First-principles data

[HSE06] SrCrO4 in P21/c, on the r2SCAN structure: calculated energy band gap = 4.3 eV; vs measured: band gap = 2.44 eV